r2SCAN+rVV10 predicts that a surface O atom (bonded to Si, and to Mo of the adsorbate; 0.1 Å above the adsorbate-free surface's top heavy atom) beside reacted MoOCl4 (split into Cl3MoO (on O) and Cl (on Si)) on F/a-SiO2 at 4.1 F atoms nm⁻² (coverage 0.69 × 10¹⁴ cm⁻²) (remark: one small patch, and a learned potential made the glass; the surface is metastable, as it has a lower form; other products may be lower) has a bond length O-Si of 1.61 Å and a bond length O-Mo (to the adsorbate) of 1.88 Å.

r²SCAN gives an In atom (bonded to 6 O; 3.83 Å from the defect) at an O vacancy holding one H (charge +1; as H on metal; the missing O was bonded to 1 In, 1 Ga and 2 Zn; nearest metals Ga at 2.0 Å, Zn at 2.2 Å, Zn at 2.4 Å, In at 3.0 Å and Ga at 3.1 Å) in amorphous InGaZnO4 (remark: not checked against measurements; a learned potential made the glass; without the cell's charged background, about 0.2 eV higher per unit of positive charge; with the core hole its sign may differ) an initial-state In 1s binding-energy shift (relative to its element's mean in the defect-free film) of -0.21 eV and an initial-state In 1s binding-energy shift (relative to the same atom without the defect) of 0.26 eV.

PBEsol + Boltzmann transport predicts that S/Mo(110) (bcc) with one S adatom per cell (lateral cell area of 112 Å²) (remark: the same calculation in r2SCAN missed its lab check) has a diffuseness 1 - p of electron scattering (share of drift momentum lost, 0 if specular) of 0.280, an added resistivity times thickness per surface of a thick film (averaged over current directions) of 2.87 μΩ cm nm, an added resistivity times thickness per surface of a thick film (current along [001]) of 3.27 μΩ cm nm, an added resistivity times thickness per surface of a thick film (current along [1-10]) of 2.47 μΩ cm nm, a diffuse-scattering cross-section per defect of 19.3 Å² and a rise in resistivity times thickness over the clean surface's, scaled to one defect per nm² of 1.98 μΩ cm nm.

HSE06-D3(BJ)//r2SCAN+rVV10 predicts that the reaction Hf* + 4 F* + 2 H2(g) → Hf vacancy + HfH2F2(g) + 2 HF(g) at a top Hf atom (originally bonded to 5 F and 1 O) on amorphous-phase HfO2, θ(F) = 6.7 nm⁻² (simulation cell with a 1.19 nm² cross-section parallel to the surface) (remark: r2SCAN+rVV10 missed its lab check on which materials etch; one patch of a glass that a learned potential made; the surface is metastable, as it has a lower form) has an overall reaction energy per atom removed of 8.08 eV.

optB88-vdW//r2SCAN+rVV10 gives MoCl5 adsorbed on a full inhibitor layer of bis(dimethylamino)dimethylsilane (bound by SiMe2(NMe2)2 → SiC6H17N2* + ½ H2; 1.9 per nm²) on bare Ru(0001) (1.57 nm² cell) (remark: not checked against measurements; the adsorbed precursor is ionized, so this holds only at about one per cell) a molecular adsorption energy (negative if bound) of -2.06 eV.

PBE0-D3(BJ) predicts that gaseous LaCp2(CF3) has a shortest La-C distance (centre to ligand) of 2.550 Å, a longest La-C distance (centre to ligand) of 2.796 Å, an intrinsic atomic orbital charge on the central La of 1.13 e and a Bader charge on the central La of 1.92 e.

r2SCAN+rVV10 on rescaled PBEsol geometries gives the NiSi2(112) surface (fluorite structure, unreconstructed, terrace ending in a whole Si-Ni-Si layer, vicinal to (111), lowest-energy edge termination in PBEsol at midway chemical potentials, whose least coordinated atom is Si with 5 neighbours, stoichiometric) (remark: not checked against measurements) a surface energy of 1.64 J/m².

HSE predicts that chromium ad-atom on a single freestanding sheet of 2H-phase MoTe2 (remark: the same atoms are lower as another defect; such sites, shapes and spins missed their lab check) has a Bader charge of the Cr atom (charge 0) of 0.54 e, a distance from the Cr atom to its nearest neighbour, Te (charge -1) of 2.71 Å, a height of the Cr atom above the sheet's outer atomic plane (charge -1) of 1.66 Å and a Bader charge of the Cr atom (charge -1) of 0.63 e.

r²SCAN gives a suspended (001)-oriented film, 1.11 nm in thickness, of orthorhombic NiSi [Pnma] (16 atomic layers, Si termination top and bottom, bulk-truncated d12(Si–Ni) = 0.59 Å, 300 K, I ∥ [010], site-projected within atomic spheres) a share of the ballistic conductance (layer 7 from the top, Ni) of 8.1 %, a share of the ballistic conductance (layer 8 from the top, Si) of 2.0 %, a share of the ballistic conductance (layer 9 from the top, Si) of 2.0 %, a share of the ballistic conductance (layer 10 from the top, Ni) of 8.1 %, a share of the ballistic conductance (layer 11 from the top, Ni) of 8.3 % and a share of the ballistic conductance (layer 12 from the top, Si) of 2.0 %.

r2SCAN+rVV10 gives Ru(EtCp)2 adsorbed on bare rutile TiO2(110) (coverage 0.87 per nm², intact) (remark: not checked against measurements; depends on the slab's thickness) an adsorption energy (negative if bound) of -1.21 eV.

transition-state theory on RPBE//r2SCAN+rVV10 predicts that the etch step (*Si)3Si• + HBr(g) → (*Si)3SiBr + H(g) (the dangling bond taking Br from HBr) on Si(111) terminated with one F per outermost Si atom (simulation cell with a 1.15 nm² cross-section parallel to the surface) (remark: r2SCAN+rVV10 missed its lab check on barriers; semilocal DFT tends to lower or remove radicals' barriers) has a log10 of the rate of crossing the barrier in s⁻¹ (from the gas at 1 Torr, per free site, 25 °C) of -7.4, a log10 of the rate of crossing the barrier in s⁻¹ (from the gas at 1 Torr, per free site, 250 °C) of -2.5 and a log10 of the rate of crossing the barrier in s⁻¹ (from the gas at 1 Torr, per free site, 600 °C) of 0.4.

optB88-vdW//rev-vdW-DF2 predicts that Al(N(CH3)2)F2 on the Al/Co-terminated CoAl(110) surface (remark: the same calculation in rev-vdW-DF2 missed its lab check on binding energies) has a harmonic free energy of adsorption at 10 Pa (200 °C) of -0.89 eV, a harmonic free energy of adsorption at 10 Pa (300 °C) of -0.60 eV and a harmonic free energy of adsorption at 10 Pa (400 °C) of -0.32 eV.

harmonic transition-state theory on rev-vdW-DF2 predicts that formation of cyclo[CCHCH(O)CHCH]* and H* from cyclo[CH(O)CHCHCHCH]* on the Ir(211) facet (remark: this method missed its lab check on barriers) has a log10 of the forward rate constant in s⁻¹ (200 °C) of 4.4, a log10 of the forward rate constant in s⁻¹ (300 °C) of 5.9, a log10 of the forward rate constant in s⁻¹ (400 °C) of 7.0 and a log10 of the backward rate constant in s⁻¹ (300 °C, per site at unit coverages) of 8.0.

ωB97M-V//ωB97X-D3(BJ) gives the gas-phase dissociation GeF4(NHMe2)⁻ (in loosely held pieces) → GeF4⁻ + HNMe2 (remark: not checked against measurements) a dissociation energy at 0 K of 0.35 eV.

r2SCAN + Boltzmann transport with a constant mean free path gives KCu4Sb2 [R-3m] (r2SCAN structure) (remark: not checked against measurements) a transverse orbital magnetoresistance Δρ/ρ (averaged over three axes, with field times mean free path at 100 T nm) of 1.5 %, a transverse orbital magnetoresistance Δρ/ρ (averaged over three axes, with field times mean free path at 1000 T nm) of 49 %, a longitudinal orbital magnetoresistance Δρ/ρ (averaged over three axes, with field times mean free path at 100 T nm) of 1.2 % and a longitudinal orbital magnetoresistance Δρ/ρ (averaged over three axes, with field times mean free path at 1000 T nm) of 13 %.

B2GP-PLYP-D3(BJ)//ωB97X-D3(BJ) gives the gas-phase dissociation IrCp(CO)(PF3) → Ir(CO)(PF3) + Cp (remark: not checked against measurements) a bond dissociation energy at 0 K of 4.61 eV.

r2SCAN+rVV10 predicts that the reaction O-H* + Hf(NMe2)4 → O-Hf(NMe2)3* + HNMe2 (first ligand exchange) on GaN(0001), with OH on three in four of the top Ga atoms and H2O on the rest (cell cross-section 1.05 nm² parallel to the surface) (remark: this method missed its lab check on barriers; a barrierless path may exist; a lower path may exist; the polar slab has an unscreened field) has an activation barrier (from the adsorbed state) of 0.38 eV and a transition-state energy (relative to the separated reactants) of -0.79 eV.

HISS gives a Pt atom occupying a Ga lattice site (PtGa) in GaAs (μ_tot(q = 0) = 1 μB, μ_tot(q = -1) = 0 μB) (remark: the spin is unsure; a lower electronic state was found; such values missed their lab check) an emission width at 0 K (electron capture at charge 0) of 0.10 eV and an emission width at 0 K (hole capture at charge -1) of 0.12 eV.

transition-state theory on r2SCAN+rVV10 predicts that the reaction MoCl5 → MoCl4* + Cl* at a full inhibitor layer of acetic acid (bound by AcOH + OH* → C2H3O2* + H2O; 4.5 per nm²), less one molecule per cell, on hydroxylated monoclinic ZrO2(-111), with 4.5 bridging OH per nm² (1.33 nm² cell, gas at 10 Pa) (remark: not checked against measurements; a higher saddle may lie on the way; an unconfirmed saddle; the product can fall back, so it assumes a further step that takes 1 s; with estimated vibrations) has a log10 of the net rate per site in s⁻¹, ignoring competing reactions (250 °C) of -7.1, a log10 of the net rate per site in s⁻¹, ignoring competing reactions (400 °C) of -8.6 and a log10 of the net rate per site in s⁻¹, ignoring competing reactions (550 °C) of -9.5.